{"formula": "an adlayer of NH2 on Si-terminated ZrSi2(021) (axes c < a < b)", "case": "0.92 nm² cell", "xc": "rev-vdW-DF2", "remark": "not checked against measurements; the surface itself rearranges", "mean formation energy per adsorbate (8.7 per nm², against NH3(g) and H2(g)) [eV]": -0.73, "mean formation energy per adsorbate (10.9 per nm², against NH3(g) and H2(g)) [eV]": -0.58, "mean formation energy per adsorbate (13.1 per nm², against NH3(g) and H2(g)) [eV]": -0.49, "mean formation energy per adsorbate (14.2 per nm², against NH3(g) and H2(g)) [eV]": -0.45}
{"formula": "an adlayer of TiCp on Si-terminated TiSi(210) (axes b < c < a)", "case": "1.95 nm² cell", "xc": "rev-vdW-DF2", "remark": "not checked against measurements; the program warned about an electronic state", "mean formation energy per adsorbate (4.1 per nm², against Ti(s), CH4(g) and H2(g)) [eV]": 4.29}
{"formula": "adlayer of MoCp on Mo(111)", "case": "1.55 nm² cell", "xc": "RPBE//rev-vdW-DF2", "remark": "not checked against measurements; at best metastable in rev-vdW-DF2; a forced packing, past saturation", "mean formation energy per adsorbate (5.8 per nm², against Mo(s), CH4(g) and H2(g)) [eV]": 7.63}
{"formula": "an adlayer of atomic O on Si-terminated Mo3Si(110)", "case": "1.35 nm² cell", "xc": "rev-vdW-DF2", "remark": "not checked against measurements; the surface itself rearranges; may be far too high, as forms that rebuild the surface were set aside", "mean formation energy per adsorbate (17.0 per nm², against O2(g)) [eV]": -3.06}
{"formula": "an adlayer of Al(CH3) on Al-terminated Al3Ti(110)", "case": "1.4 nm² cell", "xc": "RPBE//rev-vdW-DF2", "remark": "not checked against measurements", "mean formation energy per adsorbate (0.7 per nm², against Al(s), CH4(g) and H2(g)) [eV]": 0.24, "mean formation energy per adsorbate (2.9 per nm², against Al(s), CH4(g) and H2(g)) [eV]": 0.34, "mean formation energy per adsorbate (4.3 per nm², against Al(s), CH4(g) and H2(g)) [eV]": 0.41, "mean formation energy per adsorbate (5.7 per nm², against Al(s), CH4(g) and H2(g)) [eV]": 0.45, "mean formation energy per adsorbate (8.6 per nm², against Al(s), CH4(g) and H2(g)) [eV]": 0.65, "mean formation energy per adsorbate (10.0 per nm², against Al(s), CH4(g) and H2(g)) [eV]": 0.87}
{"formula": "SiCl* on Co(0001)", "case": "0.85 nm² cell", "xc": "r²SCAN+rVV10//rev-vdW-DF2", "remark": "not checked against measurements; lies above a mixture of thinner and denser layers in rev-vdW-DF2; its magnetic state may differ from rev-vdW-DF2's", "mean formation energy per adsorbate (3.5 per nm², against SiH4(g), HCl(g) and H2(g)) [eV]": -1.93}
{"formula": "adlayer of ScCp on Sc/Si-terminated ScSi(010) (axes c < a < b)", "case": "1.6 nm² cell", "xc": "RPBE//rev-vdW-DF2", "remark": "not checked against measurements; lies above a mixture of thinner and denser layers in rev-vdW-DF2", "mean formation energy per adsorbate (1.3 per nm², against Sc(s), CH4(g) and H2(g)) [eV]": 5.44, "mean formation energy per adsorbate (1.9 per nm², against Sc(s), CH4(g) and H2(g)) [eV]": 5.34}
{"formula": "an adlayer of atomic O on Si-terminated IrSi(011) (axes b < a < c)", "case": "1.57 nm² cell", "xc": "r²SCAN+rVV10//rev-vdW-DF2", "remark": "not checked against measurements; the surface itself rearranges; at best metastable in rev-vdW-DF2; may be far too high, as forms that rebuild the surface were set aside", "mean formation energy per adsorbate (12.7 per nm², against O2(g)) [eV]": -2.52, "mean formation energy per adsorbate (13.3 per nm², against O2(g)) [eV]": -2.51, "mean formation energy per adsorbate (15.3 per nm², against O2(g)) [eV]": -2.11}
{"formula": "an adlayer of CHC on Si-terminated tetragonal MoSi2(112)", "case": "1.24 nm² cell", "xc": "optB88-vdW//rev-vdW-DF2", "remark": "not checked against measurements; the surface itself rearranges", "mean formation energy per adsorbate (9.7 per nm², against CH4(g) and H2(g)) [eV]": 3.20, "mean formation energy per adsorbate (12.1 per nm², against CH4(g) and H2(g)) [eV]": 3.52}
{"formula": "CN adlayer on the Si-terminated NiSi2(111) surface", "case": "1.15 nm² cell", "xc": "RPBE//rev-vdW-DF2", "remark": "not checked against measurements", "mean formation energy per adsorbate (0.9 per nm², against CH4(g), NH3(g) and H2(g)) [eV]": 2.82, "mean formation energy per adsorbate (3.5 per nm², against CH4(g), NH3(g) and H2(g)) [eV]": 2.98, "mean formation energy per adsorbate (5.2 per nm², against CH4(g), NH3(g) and H2(g)) [eV]": 3.07, "mean formation energy per adsorbate (7.8 per nm², against CH4(g), NH3(g) and H2(g)) [eV]": 3.16}
{"formula": "CH3O* on Ru(10-15)", "case": "1.35 nm² cell", "xc": "optB88-vdW//rev-vdW-DF2", "mean formation energy per adsorbate (0.7 per nm², against CH4(g), H2O(g) and H2(g)) [eV]": -0.11, "mean formation energy per adsorbate (3.0 per nm², against CH4(g), H2O(g) and H2(g)) [eV]": -0.11, "mean formation energy per adsorbate (4.4 per nm², against CH4(g), H2O(g) and H2(g)) [eV]": 0.04, "mean formation energy per adsorbate (5.9 per nm², against CH4(g), H2O(g) and H2(g)) [eV]": 0.12, "mean formation energy per adsorbate (6.6 per nm², against CH4(g), H2O(g) and H2(g)) [eV]": 0.19, "mean formation energy per adsorbate (8.9 per nm², against CH4(g), H2O(g) and H2(g)) [eV]": 0.38}
{"formula": "atomic chlorine adsorbed as a layer on Si-terminated TaSi2(10-12)", "case": "1.53 nm² cell", "xc": "r²SCAN+rVV10//rev-vdW-DF2", "remark": "not checked against measurements; the surface itself rearranges; may be far too high, as forms that rebuild the surface were set aside", "mean formation energy per adsorbate (10.5 per nm², against Cl2(g)) [eV]": -1.98}
{"formula": "an adlayer of HfCp on Hf/N-terminated HfN(100)", "case": "1.03 nm² cell", "xc": "rev-vdW-DF2", "remark": "not checked against measurements", "mean formation energy per adsorbate (1.0 per nm², against Hf(s), CH4(g) and H2(g)) [eV]": 5.23, "mean formation energy per adsorbate (3.9 per nm², against Hf(s), CH4(g) and H2(g)) [eV]": 4.03}
{"formula": "an adlayer of Al(CH3) on Al/Rh-terminated RhAl(110)", "case": "1.01 nm² cell", "xc": "rev-vdW-DF2", "remark": "not checked against measurements", "mean formation energy per adsorbate (1.0 per nm², against Al(s), CH4(g) and H2(g)) [eV]": -0.95, "mean formation energy per adsorbate (2.0 per nm², against Al(s), CH4(g) and H2(g)) [eV]": -0.96, "mean formation energy per adsorbate (4.0 per nm², against Al(s), CH4(g) and H2(g)) [eV]": -0.96, "mean formation energy per adsorbate (5.9 per nm², against Al(s), CH4(g) and H2(g)) [eV]": -0.89, "mean formation energy per adsorbate (6.9 per nm², against Al(s), CH4(g) and H2(g)) [eV]": -0.77, "mean formation energy per adsorbate (7.9 per nm², against Al(s), CH4(g) and H2(g)) [eV]": -0.67}
{"formula": "OH adsorbed on Ni/Si-terminated NiSi(111)", "case": "1.16 nm² cell", "xc": "optB88-vdW//rev-vdW-DF2", "remark": "not checked against measurements; the surface itself rearranges; lies above a mixture of thinner and denser layers in rev-vdW-DF2; may be far too high, as forms that rebuild the surface were set aside", "mean formation energy per adsorbate (13.0 per nm², against H2O(g) and H2(g)) [eV]": -0.90}
{"formula": "an adlayer of NH on Si/Ti-terminated C54-TiSi2(131) (axes a < b < c)", "case": "1.11 nm² cell", "xc": "RPBE//rev-vdW-DF2", "remark": "not checked against measurements; the surface itself rearranges", "mean formation energy per adsorbate (10.9 per nm², against NH3(g) and H2(g)) [eV]": -0.13, "mean formation energy per adsorbate (12.7 per nm², against NH3(g) and H2(g)) [eV]": -0.05, "mean formation energy per adsorbate (14.5 per nm², against NH3(g) and H2(g)) [eV]": 0.06, "mean formation energy per adsorbate (16.3 per nm², against NH3(g) and H2(g)) [eV]": 0.15}